DFT results

| formula | space group | case | functional | result |
|---|---|---|---|---|
| Cd2Hg2ZnSe5 | I-4m2 | +1% uniaxial strain along [001] | N12 | strain energy 0.180 meV atom⁻¹; axial stress under uniaxial loading (tensile positive) 0.293 GPa |
| Pt6TaGe | P4/mmm | - | optB88-vdW | mean atomic volume 16.0 Å³ per atom |
| ReTa2S2Se4 | P3m1 | - | r2SCAN+D3(BJ) | D_calc 8.012 g/cm³; mean NN distance 2.522 Å; cell length a 3.387 Å; c-axis length 19.37 Å; mean distance between the rhenium site and the 6 closest atoms 2.413 Å |
| PtPd6 | C2/m | constrained to the Rh6Pt lattice | DFT (r2SCAN) | K_0 286 GPa |